First-principles data

* SnBiSb$_{2}$ (R$\bar{3}$m, no. 166): r²SCAN+rVV10 volume per atom 29.9 Å³ per atom
* Ca$_{2}$Co(BO$_{3}$)$_{2}$ (C2/m, no. 12): r²SCAN+U formation energy per atom -2.78 eV atom⁻¹
* C3H8AgN5O2 (No. 4): r²SCAN+SOC r²SCAN bandgap including SOC 2.32 eV
* Rb2NpO2Cl4 (C2/m): r²SCAN+U valence band edge splitting ΔE$_{v}$ between spin channels 0.00 eV, CBM offset between the two spin channels 0.55 eV
* Mg$_{13}$Al$_{14}$ (Im$\bar{3}$m, no. 229): r²SCAN mean atoms-in-molecules (AIM) basin volume for Mg 7.5 Å³, mean atoms-in-molecules (AIM) basin volume for Al 26.6 Å³
* Fe$_{2}$Rh (Cmcm, no. 63): r²SCAN N_3d(E$_{F}$) of Fe in states/(eV·Fe atom) 0.38, N_4d(E$_{F}$) of Rh in states/(eV·Rh atom) 0.18
* Ni$_{5}$Zn$_{4}$Ga (P4/mmm, no. 123): r²SCAN imaginary dielectric function ε$_{2}$ (interband only) at 3 eV 6.5, imaginary dielectric function ε$_{2}$ (interband only) at 5 eV 8.0
* CaCrRhP2 (I-4m2): r²SCAN (ρλ)_max (worst transport axis) 62.6 ×10⁻¹⁶ Ω m²
* Mg$_{3}$Ga$_{7}$ (C2/m, no. 12): r²SCAN width of the hyperbolic frequency range 0.00 eV, absorptive part ε$_{2}$ of the interband dielectric function averaged from 800 to 2500 nm 91
* C$_{14}$H$_{14}$INO (P2$_{1}$, no. 4): r²SCAN+rVV10 electric field gradient V$_{zz}$ at O -17.5 ×10²¹ V/m², asymmetry parameter η of the O EFG tensor 0.31, magnitude of C$_{Q}$(O) 10.8 MHz, position of the highest-frequency peak in the oxygen NQR spectrum 3.19 MHz, electric field gradient V$_{zz}$ at N -5.87 ×10²¹ V/m², asymmetry parameter η of the N EFG tensor 0.37
* Ti2NiPdCu2In2 (P-4m2): r²SCAN electric field gradient V$_{zz}$ at In 1.02 ×10²¹ V/m², asymmetry parameter η of the In EFG tensor 0.20, magnitude of C$_{Q}$(In) 19.0 MHz, position of the highest-frequency peak in the indium NQR spectrum 3.16 MHz
* SrAu3In3 (Pmmn): r²SCAN (remark: metallic, and in good metals electrons carry most of the heat) κ$_{e}$ (Wiedemann–Franz, 300 K) 33 W/m-K, Pugh ratio (K/G) 3.23, longitudinal sound velocity v$_{L}$ 3.15 km s⁻¹, shear-wave speed c$_{s}$ 1.47 km s⁻¹, mean sound velocity v$_{m}$ 1.66 km s⁻¹, T$_{Debye}$ 172 K, κ$_{L}$,min 0.41 W/m-K